compound & system & theory & remark & result \\
\hline
amorphous Si3N4 with F and NH surface densities of 4.3 and 4.3 nm⁻², respectively & reaction RuO4 → RuO3* + O* (with further changes of bonds, opening one of the surface's Si-N bonds), lateral cell area 1.16 nm², under 10 Pa of gas & transition-state theory on rev-vdW-DF2//r2SCAN+rVV10 & this method missed its lab check on sticking probabilities; a higher saddle may lie on the way; an unconfirmed saddle; an upper limit; its edge-sharing tetrahedra may be unusually reactive; one patch of a glass that a learned potential made; other bonds change too; the slab has a lower form; with estimated vibrations & log10 of the net rate per site in s⁻¹, ignoring competing reactions (150 °C) -7.3; log10 of the net rate per site in s⁻¹, ignoring competing reactions (250 °C) -6.0; log10 of the net rate per site in s⁻¹, ignoring competing reactions (350 °C) -5.7; log10 of the net rate per site in s⁻¹, ignoring competing reactions (450 °C) -6.6 \\
clean (0001) facet of Ru & reaction Ru(chd)(CO)3 → C9H7O3Ru* + H* (by C-H scission; Ru(chd)(CO)3 = tricarbonyl(1,3-cyclohexadiene)ruthenium) at a full inhibitor layer of trimethoxy(propyl)silane (bound by Si(nPr)(OMe)3 → SiC6H15O3* + ½ H2; 1.9 per nm²), lateral cell area 1.57 nm², under 10 Pa of gas & transition-state theory on optB88-vdW//r2SCAN+rVV10 & not checked against measurements; an unconfirmed saddle; no path to this product was searched; the inhibitors move aside, over an unknown barrier; with estimated vibrations & log10 of the net rate per site in s⁻¹, ignoring competing reactions (150 °C) -13.7; log10 of the net rate per site in s⁻¹, ignoring competing reactions (250 °C) -11.9; log10 of the net rate per site in s⁻¹, ignoring competing reactions (350 °C) -10.6 \\
Cu native-oxide surrogate, Cu2O(100) with 5.6 bridging OH per square nanometer & reaction [C6H6N]* + Ru(EtCp)2 → EtCp* + [C6H6N]Ru(EtCp) (Ru(EtCp)2 = bis(ethylcyclopentadienyl)ruthenium) at a full inhibitor layer of aniline (bound by aniline + OH* → C6H6N* + H2O; 4.2 per nm²), less one molecule per cell,, lateral cell area 1.43 nm², under 10 Pa of gas & transition-state theory on HSE06-D3(BJ)//r2SCAN+rVV10 & not checked against measurements; a surface atom is drawn up, over an unknown barrier; from a constrained structure, not a true saddle; the final products' energy is unknown; with estimated vibrations & log10 of the net rate per site in s⁻¹, ignoring competing reactions (150 °C) -55.9; log10 of the net rate per site in s⁻¹, ignoring competing reactions (250 °C) -45.6; log10 of the net rate per site in s⁻¹, ignoring competing reactions (350 °C) -38.5 \\
clean (110) facet of W & reaction [C2H5S]* + HfCl4 → Cl* + [C2H5S]HfCl3 at a full inhibitor layer of diethyl disulfide (bound by Et2S2 → 2 C2H5S*; 2.7 per nm²), lateral cell area 1.48 nm², under 10 Pa of gas & transition-state theory on optB88-vdW//r2SCAN+rVV10 & not checked against measurements; from a constrained structure, not a true saddle; with estimated vibrations & log10 of the net rate per site in s⁻¹, ignoring competing reactions (150 °C) -5.3; log10 of the net rate per site in s⁻¹, ignoring competing reactions (250 °C) -3.5; log10 of the net rate per site in s⁻¹, ignoring competing reactions (350 °C) -2.8 \\
OH-terminated amorphous SiO2 (4.1 OH nm⁻²) & reaction Mo(CO)6 → Mo(CO)5* + CO at a full inhibitor layer of trimethoxy(propyl)silane (bound by Si(nPr)(OMe)3 + H* → SiC5H13O2* + CH4O; 2.8 per nm²), lateral cell area 1.45 nm², under 10 Pa of gas & transition-state theory on r2SCAN+rVV10 & not checked against measurements; from a constrained structure, not a true saddle; one patch of a glass that a learned potential made; the final products' energy is unknown; the slab has a lower form; with estimated vibrations & log10 of the net rate per site in s⁻¹, ignoring competing reactions (150 °C) -38.5; log10 of the net rate per site in s⁻¹, ignoring competing reactions (250 °C) -31.2; log10 of the net rate per site in s⁻¹, ignoring competing reactions (350 °C) -26.3 \\
clean (111) facet of Cu & reaction HfCp(NMe2)3 → Hf(C5H5)(NMe2)2* + NMe2* (HfCp(NMe2)3 = (cyclopentadienyl)tris(dimethylamido)hafnium) at a full inhibitor layer of 1-hexyne (bound by BuCCH → C6H9* + ½ H2; 6.1 per nm²), less one molecule per cell,, lateral cell area 1.48 nm², under 10 Pa of gas & transition-state theory on r2SCAN+rVV10 & not checked against measurements; a surface atom is drawn up, over an unknown barrier; from a constrained structure, not a true saddle; the final products' energy is unknown; with estimated vibrations & log10 of the net rate per site in s⁻¹, ignoring competing reactions (150 °C) -49.8; log10 of the net rate per site in s⁻¹, ignoring competing reactions (250 °C) -41.3; log10 of the net rate per site in s⁻¹, ignoring competing reactions (350 °C) -35.5 \\
clean (110) facet of Mo & reaction Ru(EtCp)2 → Ru(EtCp)* + EtCp* (Ru(EtCp)2 = bis(ethylcyclopentadienyl)ruthenium) at a full inhibitor layer of aniline (bound by aniline → C6H6N* + ½ H2; 2.6 per nm²), lateral cell area 1.54 nm², under 10 Pa of gas & transition-state theory on optB88-vdW//r2SCAN+rVV10 & not checked against measurements; from a constrained structure, not a true saddle; its electronic state is in doubt; the final products' energy is unknown; with estimated vibrations & log10 of the net rate per site in s⁻¹, ignoring competing reactions (150 °C) -67.5; log10 of the net rate per site in s⁻¹, ignoring competing reactions (250 °C) -54.9; log10 of the net rate per site in s⁻¹, ignoring competing reactions (350 °C) -46.3 \\
hydroxylated monoclinic ZrO2 (-111) surface with a bridging OH density of 4.5 nm⁻² & reaction O-H* + MoO2Cl2 → O-MoO2Cl* + HCl, lateral cell area 1.33 nm², under 10 Pa of gas & transition-state theory on rev-vdW-DF2//r2SCAN+rVV10 & this method missed its lab check on sticking probabilities; a higher saddle may lie on the way; includes a rearrangement of the surface; the saddle covers only part of the step & log10 of the net rate per site in s⁻¹, ignoring competing reactions (150 °C) 4.3; log10 of the net rate per site in s⁻¹, ignoring competing reactions (250 °C) 4.2; log10 of the net rate per site in s⁻¹, ignoring competing reactions (350 °C) 4.2; log10 of the net rate per site in s⁻¹, ignoring competing reactions (450 °C) 4.1 \\
clean (0001) facet of Co & reaction Hf(NMe2)4 → C8H23HfN4* + H* (by C-H scission; Hf(NMe2)4 = tetrakis(dimethylamido)hafnium) at a full inhibitor layer of ethanol (bound by EtOH → C2H5O* + ½ H2; 5.4 per nm²), lateral cell area 1.47 nm², under 10 Pa of gas & transition-state theory on optB88-vdW//r2SCAN+rVV10 & not checked against measurements; an unconfirmed saddle; assumes that the H is carried off; the inhibitors move aside, over an unknown barrier; with estimated vibrations & log10 of the net rate per site in s⁻¹, ignoring competing reactions (150 °C) -17.8; log10 of the net rate per site in s⁻¹, ignoring competing reactions (250 °C) -15.4; log10 of the net rate per site in s⁻¹, ignoring competing reactions (350 °C) -13.8 \\
clean (100) surface of TiN & reaction OctPO3H2 → C8H18O3P* + H* (by O-H scission, with the H going to the surface's N; OctPO3H2 = octylphosphonic acid), lateral cell area 1.78 nm², under 10 Pa of gas & transition-state theory on r2SCAN+rVV10 & this method missed its lab check on sticking probabilities; crowded by its periodic images; no saddle was found; the adsorbed molecule has all but reacted; the product can fall back, so it assumes a further step that takes 1 s & log10 of the net rate per site in s⁻¹, ignoring competing reactions (150 °C) 4.3; log10 of the net rate per site in s⁻¹, ignoring competing reactions (250 °C) 4.2; log10 of the net rate per site in s⁻¹, ignoring competing reactions (350 °C) 4.2; log10 of the net rate per site in s⁻¹, ignoring competing reactions (450 °C) 3.5 \\
amorphous Ta2O5 with 4.7 OH per nm² & reaction O-H* + Ru(EtCp)2 → O-Ru(EtCp)* + EtCpH (Ru(EtCp)2 = bis(ethylcyclopentadienyl)ruthenium) at a full inhibitor layer of trimethoxy(propyl)silane (bound by Si(nPr)(OMe)3 + H* → SiC5H13O2* + CH4O; 1.6 per nm²), 1.27 nm² cell, gas at 10 Pa & transition-state theory on HSE06-D3(BJ)//r2SCAN+rVV10 & not checked against measurements; an unconfirmed saddle; one patch of a glass that a learned potential made; the separated products may be too high; the slab has a lower form; with estimated vibrations & log10 of the net rate per site in s⁻¹, ignoring competing reactions (150 °C) -15.1; log10 of the net rate per site in s⁻¹, ignoring competing reactions (250 °C) -12.0; log10 of the net rate per site in s⁻¹, ignoring competing reactions (350 °C) -10.3 \\
OH-terminated amorphous HfO2 (6.7 OH nm⁻²) & reaction O-H* + HfCp2Me2 → O-Hf(C5H5)2Me* + CH4 (HfCp2Me2 = bis(cyclopentadienyl)dimethylhafnium) at a full inhibitor layer of acetic acid (bound by AcOH + OH* → C2H3O2* + H2O; 6.7 per nm²), less one molecule per cell,, lateral cell area 1.19 nm², under 10 Pa of gas & transition-state theory on rev-vdW-DF2//r2SCAN+rVV10 & not checked against measurements; a surface atom is drawn up, over an unknown barrier; an unconfirmed saddle; one patch of a glass that a learned potential made; with estimated vibrations & log10 of the net rate per site in s⁻¹, ignoring competing reactions (150 °C) -12.1; log10 of the net rate per site in s⁻¹, ignoring competing reactions (250 °C) -10.2; log10 of the net rate per site in s⁻¹, ignoring competing reactions (350 °C) -9.0 \\
AlN(0001) surface terminated by NH2 on three quarters of the top Al and by NH3 on the remaining quarter & reaction N-H* + MoO2Br2 → N-MoO2Br* + HBr, lateral cell area 1.00 nm², under 10 Pa of gas & transition-state theory on optB88-vdW//r2SCAN+rVV10 & r2SCAN+rVV10 missed its lab check on sticking probabilities; includes a surface proton's move; the adsorbed by-product has given its proton to another atom; the polar slab has an unscreened field & log10 of the net rate per site in s⁻¹, ignoring competing reactions (150 °C) 0.4; log10 of the net rate per site in s⁻¹, ignoring competing reactions (250 °C) 0.2; log10 of the net rate per site in s⁻¹, ignoring competing reactions (350 °C) 0.0; log10 of the net rate per site in s⁻¹, ignoring competing reactions (450 °C) -0.1 \\
OH-terminated amorphous Al2O3 (7.2 OH nm⁻²) & reaction [C2H3O2]* + Mo(C6H6)2 → [C2H3O2]Mo(C6H6)* + C6H6 at a full inhibitor layer of acetic acid (bound by AcOH + OH* → C2H3O2* + H2O; 5.4 per nm²), less one molecule per cell,, lateral cell area 1.11 nm², under 10 Pa of gas & transition-state theory on rev-vdW-DF2//r2SCAN+rVV10 & not checked against measurements; a lower path may exist; a structure isn't fully relaxed; from a constrained structure, not a true saddle; one patch of a glass that a learned potential made; the constraint may raise the top; the reference layer relaxed to a lower form; the slab has a lower form; the true top may be higher; with estimated vibrations & log10 of the net rate per site in s⁻¹, ignoring competing reactions (150 °C) -22.3; log10 of the net rate per site in s⁻¹, ignoring competing reactions (250 °C) -18.2; log10 of the net rate per site in s⁻¹, ignoring competing reactions (350 °C) -15.4 \\
amorphous Si2N2O with 1.7 NH2, 3.4 OH and 3.4 NH per nm² & reaction N-H* + SiH3Cl → N-SiH3* + HCl, 1.18 nm² cell, gas at 10 Pa & transition-state theory on optB88-vdW//r2SCAN+rVV10 & r2SCAN+rVV10 missed its lab check on sticking probabilities; its edge-sharing tetrahedra may be unusually reactive; one patch of a glass that a learned potential made; the adsorbed by-product has given its proton to another atom; the saddle may be that of another motion; the slab has a lower form & log10 of the net rate per site in s⁻¹, ignoring competing reactions (150 °C) -3.4; log10 of the net rate per site in s⁻¹, ignoring competing reactions (250 °C) -2.8; log10 of the net rate per site in s⁻¹, ignoring competing reactions (350 °C) -2.4; log10 of the net rate per site in s⁻¹, ignoring competing reactions (450 °C) -2.1 \\
OH-terminated amorphous TiO2 (4.1 OH nm⁻²) & reaction Ru(tmm)(CO)3 → Ru(tmm)(CO)2* + CO (Ru(tmm)(CO)3 = tricarbonyl(trimethylenemethane)ruthenium) at a full inhibitor layer of acetylacetone (enol) (bound by Hacac + OH* → C5H7O2* + H2O; 2.0 per nm²), less one molecule per cell,, lateral cell area 1.46 nm², under 10 Pa of gas & transition-state theory on ωB97M-V//r2SCAN+rVV10 & not checked against measurements; from a constrained structure, not a true saddle; one patch of a glass that a learned potential made; with estimated vibrations & log10 of the net rate per site in s⁻¹, ignoring competing reactions (150 °C) -14.8; log10 of the net rate per site in s⁻¹, ignoring competing reactions (250 °C) -12.1; log10 of the net rate per site in s⁻¹, ignoring competing reactions (350 °C) -10.3 \\